Compound & Symmetry & System & Method & Remark & Result \\
\hline
tetragonal Ba$_2$O$_6$SnZr & P4/mmm, No. 123 & ε$_{biax}$ = +1.2% in the (001) plane & PBE & - & strain normal to the (001) plane -0.666 % \\
rhombohedral CNTiW & R3m, No. 160 & - & r2SCAN & - & energy of formation -0.8 eV/atom \\
monoclinic Cd$_3$Hg$_3$SeTe$_5$ & Cm, No. 8 & - & Stillinger-Weber (force field) & - & volume 33 Å³/atom \\
rhombohedral BaO$_3$Ti & R3m, No. 160 & - & rigid-ion Morse (force field) & doubtful & energy relative to the P63/mmc structure -29.95 meV/atom \\
monoclinic ordered Zr$_{0.5}$Ti$_{0.5}$Se$_2$ & P2/m, No. 10 & ε$_{biax}$ = -0.75% in the (100) plane & PBE+D3(BJ) & doubtful & density of states within about 0.2 eV of the Fermi level 0.227 states/eV per atom \\
orthorhombic ReTaW & Amm2, No. 38 & - & PBEsol & - & density of states within about 0.2 eV of the Fermi level 0.504 states/eV per atom \\
TlNbC2 & P63mc & - & PBE & doubtful: the gap is so narrow that the bands may be inverted & hole mass (harmonic mean over directions) 0.678 m_e \\
CaMgF4 & Pmn21 & - & r2SCAN & - & calculated smallest direct gap 7.162 eV \\